LaCuPdSb2 (Cmme), Si substituting for Sb (4-fold site), 1 in 12; HSE06; density of states N(E) averaged over approximately E_F ± 0.4 eV 0.315 states/eV per atom